[MACE-MPA-0 (machine-learned potential)] RuNiCuAl3 in Amm2: lowest zone-center optical phonon frequency (negative if imaginary) = 103.5 cm^-1
[PET-MAD-S 1.6 (machine-learned potential)] CaCdSi in Cmcm: maximum zone-centre vibrational frequency of the computational cell = 308.4 cm^-1
[PET-OMat-S+D3(BJ) (machine-learned potential)] AuSCl in P-1 (remark: without LO-TO splitting): highest phonon wavenumber at q = 0 (without LO–TO splitting) = 413 cm^-1
[PET-OMat-S (machine-learned potential)] Zr3RhGa5 in P-62m: Hill-averaged shear modulus GH = 57.92 GPa, VRH-averaged elastic modulus E = 149.3 GPa, single-crystal elastic constant C11 = 171.7 GPa, single-crystal elastic constant C12 = 79.57 GPa, single-crystal elastic constant C13 = 95.52 GPa, single-crystal elastic constant C33 = 176.8 GPa
[r2SCAN] LaSF in P-6m2 (remark: without LO-TO splitting): highest phonon wavenumber at q = 0 (without LO–TO splitting) = 341 cm^-1
[HSEsol] Ti4Fe in I4/m: lowest zone-center optical phonon frequency (negative if imaginary) = 12.51 cm^-1
[PET-OMat-S (machine-learned potential)] Nb2PtNi in Cmmm: average volume per atom = 15.5 Å^3/atom
[r2SCAN] Ag2CuIn in F-43m: DOS near EF (about ±0.2 eV) = 0.258 states/eV per atom, average Fermi velocity = 13.72 10⁵ m/s, intraband plasma frequency ωp (isotropic average) = 8.725 eV, ⟨ρλ⟩ (orientational average) = 8.955 10⁻¹⁶ Ω m²